At the SCAN level, lanthanum yttriate (space group P3m1, no. 156) (same cell size and shape as LaScO3) shows a calculated bandgap energy of 4.66 eV.
According to GGA-PBE, cubic perovskite NbSrO3 (space group Pm-3m, no. 221) ((001) biaxial strain, ε = +1.2%) (remark: doubtful) has an E_strain of 3.774 meV/atom.
According to PBE+D3(BJ), HfZrTiTe6 (space group P3m1) (-0.75% biaxial strain in the (0001) plane) has an a-axis lattice constant of 3.787 Å, a c of 19.54 Å, a density of 7.413 g/cm³, a mean nearest-neighbor separation of 2.832 Å, a minimum first-shell distance around Hf of 2.855 Å and a maximum first-shell Hf–neighbour separation r_max of 2.856 Å.
According to PBEsol+D3, In2PAs (space group P-4m2, no. 115) (remark: without LO-TO splitting) has a highest phonon wavenumber at q = 0 (without LO–TO splitting) of 307 cm^-1.
At the GGA-PBEsol level, AlCoIrTi (space group Pmmm, no. 47) shows a density of 10.27 g/cm³, a mean nearest-neighbor separation of 2.566 Å, an a-axis lattice constant of 2.972 Å, a cell length b of 4.183 Å, a c of 4.238 Å and a mean distance between the iridium site and the 8 closest atoms of 2.577 Å.
At the PET-OMat-S (machine-learned potential) level, Ga4Cu3Ba (space group P4/mmm, no. 123) (remark: without LO-TO splitting) shows a highest phonon wavenumber at q = 0 (without LO–TO splitting) of 189 cm^-1.
At the PET-OMAD-S (machine-learned potential) level, AlGa (space group R-3m, no. 166) shows an E_form of 0.02 eV/atom.
At the EAM (force field) level, Al2CoTi (space group Fm-3m, no. 225) (remark: without LO-TO splitting) shows a highest phonon wavenumber at q = 0 (without LO–TO splitting) of 251 cm^-1.